We ran r2SCAN on a Ga atom (bonded to 4 O; 3.61 Å from the defect) at an O vacancy (charge 0; the missing O was bonded to 3 Ga; nearest metals Ga at 1.5 Å, Ga at 1.7 Å, Ga at 1.9 Å, Ga at 3.6 Å and Ga at 3.6 Å) in a-In-Ga-O (cation ratio In:Ga = 1:5) (remark: not checked against measurements; a learned potential made the glass; with the core hole its sign may differ) and found that its initial-state contribution to the Ga 1s binding energy shift from the average over Ga atoms in the defect-free film is 0.07 eV and its initial-state Ga 1s core-level binding energy shift relative to the same atom in the defect-free structure is 0.30 eV.